Calculated properties

[r²SCAN] amorphous Ga-Zn oxide (Ga:Zn = 1:1), 12 O atoms (those within 4 Å of the defect) at an O vacancy holding one H (charge +1; as H on metal; the missing O was bonded to 3 Ga; nearest metals Ga at 1.9 Å, Ga at 2.4 Å, Ga at 2.8 Å, Zn at 2.9 Å and Zn at 3.4 Å) (remark: not checked against measurements; a learned potential made the glass; without the cell's charged background, about 0.2 eV higher per unit of positive charge): mean O 1s ΔBE (initial state, same atoms, defective minus defect-free) = 0.02 eV